{"compound": "Os₄Be₂Si₃", "space_group": "I4mm", "method": "r2SCAN", "ρ [g/cm³]": 13.50, "E_coh [eV per atom]": 6.37, "DOS(EF) [per eV per atom]": 0.36}
{"compound": "Mg3Cd3Se2S4", "space_group": "P-4m2", "method": "r2SCAN+rVV10", "ρ [g/cm³]": 3.89, "formation energy with respect to competing phases [meV per atom]": 39, "E_coh [eV per atom]": 3.45}
{"compound": "RbCuZrSe₃", "space_group": "Cmcm", "method": "r2SCAN+rVV10", "ρ [g/cm³]": 5.31, "formation energy with respect to competing phases [meV per atom]": -83, "E_coh [eV per atom]": 4.50}
{"compound": "Cs₂Sr₃Ge₂Si₆", "space_group": "R3̄m", "method": "r2SCAN", "ρ [g/cm³]": 2.87, "formation energy with respect to competing phases [meV per atom]": 77, "E_coh [eV per atom]": 3.58}
{"compound": "K₂Zn₆O₇", "space_group": "P4₂/mnm", "method": "r2SCAN", "ρ [g/cm³]": 4.98, "formation energy with respect to competing phases [meV per atom]": 5, "E_coh [eV per atom]": 3.63}
{"compound": "V₇O₈", "space_group": "Amm2", "method": "r2SCAN+U", "ρ [g/cm³]": 5.17, "formation energy with respect to competing phases [meV per atom]": 17}
{"compound": "NiFe₃O₅F", "space_group": "C2", "method": "r2SCAN+U", "ρ [g/cm³]": 5.26, "formation energy with respect to competing phases [meV per atom]": 29}
{"compound": "CsBaF3", "space_group": "R-3", "method": "r2SCAN", "ρ [g/cm³]": 4.14, "E_coh [eV per atom]": 4.65}